First-principles data

| Formula | System | Theory | Remark | Average length of the stretching bonds [angstrom] | Axial component of the bond's Cartesian interatomic force constant [eV/Å²] | Contribution of the assigned motion to the band [%] |
|---|---|---|---|---|---|---|
| α-cristobalite SiO2(101) with 4.9 single silanols per nm² | band of the Hf-N stretch of N bonded to two C and Hf (mixed with the skeletal bend at N bonded to two C and Hf; the lower in wavenumber of 2 such; one mode per cell) at the reacting site after the step O-H* + HfCp(NMe2)3 → O-Hf(C5H5)(NMe2)2* + HNMe2, 1.6 nm² cell | r2SCAN+rVV10 | the product may have lower forms | 2.104 | 12.1 | 38 |